rVV10 run on HfSnPt2Se8 (P2/m, No. 10) finished: bulk modulus = 40 GPa
MACE-MPA-0 (machine-learned potential) run on BaMg2Cu (R3m, No. 160) finished: bulk modulus = 24 GPa
DFT (PBEsol) run on Zr2TiHfN4 (P3m1, No. 156) finished: bulk modulus = 270 GPa
PET-OMat-S (machine-learned potential) run on InGa2BP3Sb (Amm2, No. 38) finished: bulk modulus = 70 GPa
DFT (PBEsol) run on BaB2C2 (I4/mcm, No. 140) finished: bulk modulus = 126 GPa
PBEsol+SOC run on CaAl2S4 (I422) finished: bulk modulus = 44 GPa
DFT (PBEsol) run on Ge2SnTe2S2 (Cm, No. 8) finished: bulk modulus = 41 GPa
PET-OMat-S (machine-learned potential) run on TaIr (Pnma) finished: bulk modulus = 246 GPa
PET-MAD-S 1.6 (machine-learned potential) run on Ca2Au2AsP (P3m1, No. 156) finished: bulk modulus = 68 GPa
DFT (PBEsol) run on Ag3PdAuSn (P1) finished: bulk modulus = 130 GPa
DFT (PBEsol) run on HfSi2C3 (Pmm2, No. 25) finished: bulk modulus = 189 GPa
SevenNet-l3i5 (machine-learned potential) run on ZnSiS3 (R-3) finished: bulk modulus = 29 GPa
PET-OMAD-S+D3(BJ) (machine-learned potential) run on Cd3Hg2STe4 (R3m) finished: bulk modulus = 48 GPa
rVV10 run on TeAsI (P63mc, No. 186) finished: bulk modulus = 28 GPa
DFT (PBEsol) run on KLiMgTe2 (I-4m2, No. 119) finished: bulk modulus = 20 GPa
PET-OMAD-S (machine-learned potential) run on In4P2BiSb (P-4m2, No. 115) finished: bulk modulus = 48 GPa